Calculations on the Mössbauer hyperfine parameters of 193Ir in LaMg3Ir intermetallic in P2_1/m with r2SCAN yield an isomer shift against Ir metal (Ir) of 1.62 mm/s.